Computed values

- WCrCa2O8 in I-4m2: PBEsol+U volume per atom 14.2 Å3/atom